{"formula": "orthorhombic Na2AgCuO4", "sg": "Amm2", "case": "(100) plane strained biaxially by +0.5%", "xc": "SevenNet-0 (machine-learned potential)", "V/N [Å3/atom]": 15.1}
{"formula": "cubic K2AuScCl6", "sg": "Fm-3m", "xc": "PBEsol", "V/N [Å3/atom]": 26.7}